Calculated properties

ωB97X-D3(BJ) run on gaseous Ir(OAc)2, name: bis(acetato)iridium finished: zero point energy (ZPE) = 2.837 eV
ωB97X-D3(BJ) run on gaseous TaH2F⁺, doublet, cation of: fluorodihydridotantalum finished: zero point energy (ZPE) = 0.406 eV
ωB97X-D3(BJ) run on gaseous InH(OH)⁻, singlet, anion of: hydrido(hydroxo)indium finished: zero point energy (ZPE) = 0.442 eV
ωB97X-D3(BJ) run on gaseous SnCl(OMe)⁺, doublet, cation of: chloro(methoxo)tin finished: zero point energy (ZPE) = 1.066 eV, lowest harmonic vibrational wavenumber = 46 cm-1, highest vibrational frequency in the harmonic approximation = 3160 cm-1
ωB97X-D3(BJ) run on gaseous TeH(SH), name: hydrido(sulfanyl)tellurium finished: zero point energy (ZPE) = 0.446 eV
ωB97X-D3(BJ) run on gaseous [(AlI3)2]⁺, doublet, rearranged, cation of: aluminium triiodide dimer finished: zero point energy (ZPE) = 0.197 eV, lowest harmonic vibrational wavenumber = 32 cm-1, highest vibrational frequency in the harmonic approximation = 477 cm-1
ωB97X-D3(BJ) run on gaseous CrOF, name: fluorooxochromium finished: zero point energy (ZPE) = 0.116 eV
ωB97X-D3(BJ) run on gaseous RhF, name: rhodium monofluoride finished: zero point energy (ZPE) = 0.033 eV, harmonic wave number ν̃_harm = 535 cm-1
ωB97X-D3(BJ) run on gaseous GeCl3(OPh)⁺, doublet, cation of: trichloro(phenoxy)germane finished: zero point energy (ZPE) = 2.718 eV
ωB97X-D3(BJ) run on gaseous POCl2⁺, singlet, cation of: dichlorooxophosphorus finished: zero point energy (ZPE) = 0.226 eV
ωB97X-D3(BJ) run on gaseous Re(OMe), name: methoxorhenium finished: zero point energy (ZPE) = 1.125 eV, lowest harmonic vibrational wavenumber = 87 cm-1, highest vibrational frequency in the harmonic approximation = 3128 cm-1
ωB97X-D3(BJ) run on gaseous Zr(iPr)Cl3, name: trichloro(isopropyl)zirconium finished: zero point energy (ZPE) = 2.612 eV